Computed values

crystal & symmetry & system & functional & result \\
\hline
L10 MgIn & - & biaxial ε$_{∥}$ = +2%, (110) plane & PW91 & calculated bandgap 0.0 eV \\
In$_{3}$As$_{2}$Sb & No. 156 & - & PBEsol & bulk modulus K 50 GPa \\
MgP2SnS6 & - & sheet, +0.8% biaxial strain in its plane & HSE06@PBE & calculated bandgap 2.6 eV \\
NaCl-type rubidium bromide & - & 2 GPa & PBE+SOC & direction-averaged hole mass m$_{h}$ (harmonic mean) 1.219 m_0 \\